Computed values

Crystal	Space group	System	Theory	Remark	Initial-state N 1s binding-energy shift from the perfect crystal (one atom 0.9 Å from the defect's centre) [eV]	Initial-state N 1s binding-energy shift from the perfect crystal (one atom 2.0 Å from the defect's centre, the lower in value of 2 sorts there) [eV]	Initial-state N 1s binding-energy shift from the perfect crystal (one atom 2.0 Å from the defect's centre, the higher in value of 2 sorts there) [eV]	Initial-state N 1s binding-energy shift from the perfect crystal (one atom 2.7 Å from the defect's centre) [eV]	Initial-state N 1s binding-energy shift from the perfect crystal (one atom 2.8 Å from the defect's centre, the lower in value of 2 sorts there) [eV]	Initial-state N 1s binding-energy shift from the perfect crystal (one atom 2.8 Å from the defect's centre, the higher in value of 2 sorts there) [eV]
h-BN	P63/mmc	Be on B's site next to Si on B's site, at the measured lattice, charge 0	r²SCAN	such values missed their lab check	-1.35	-1.50	-0.05	1.83	-1.81	0.04